Simulation summary

Q: What does GLLB-SC give for hexagonal BiSF (#186)?
A: The harmonic mean of the directional hole effective masses is 0.765 mₑ.